Formula, Symmetry, Functional, Remark, Result, measured
HfZr3S3Se5, Cm, HSE06+D3(BJ), -, calculated widest gap near the Fermi level 1.130 eV; calculated gap between filled and empty levels 1.130 eV, -
weberite Na2NiFeF7, -, HSEsol, not the ground state, calculated widest gap near the Fermi level 3.180 eV; calculated gap between filled and empty levels 3.180 eV; largest spin moment on one atom 4.274 μB, "ordered moment = 5 μB (weberite, for Fe)"